{"formula": "Mo₂SeTe₃", "sg": "P3m1, trigonal", "xc": "HSE06 hybrid DFT", "calculated electronic band gap [eV]": 0.99}